glassy (ZrO₂)₀.₆₁(SiO₂)₀.₃₉ by r²SCAN+rVV10 (remark: a learned potential made the glass) → electronic dielectric constant 3.59, static dielectric constant 14.0